formula, space group, system, method, remark, result
Pb2ZnO3, No. 164, -, GGA-PBEsol, -, volume per atom 15 Å³ per atom
CeRuCr, No. 74, -, GGA-PBEsol, not the ground state; doubtful, volume per atom 16 Å³ per atom
Hf3SSe3Te2, Cm, "-2.25% uniaxial strain along [010], other dimensions held", r2SCAN+rVV10, -, mean density of states in a window of roughly ±0.2 eV centred on E_F 0.086 states/eV per atom; E_strained − E_unstrained 5.173 meV atom⁻¹; uniaxial stress σ (positive in tension) -2.506 GPa
PrPtPdMg, No. 186, -, PET-OMat-S (machine-learned potential), -, formation enthalpy -0.9 eV per atom
RbKNaP, No. 186, -, GGA-PBEsol, -, bulk modulus K 17 GPa
TiTaNiGe5, P4/mmm, -, HSE12, without LO-TO splitting, highest optical phonon frequency at Γ 302 cm-1
Nb4ZrC3, P63/mmc, -, OFR2, doubtful: it includes the strain energy of another functional's geometry, formation enthalpy -0.6 eV per atom
CoNi4Al5, No. 156, -1.2% isotropic strain within the (0001) plane, LDA, -, computed bandgap 0.0 eV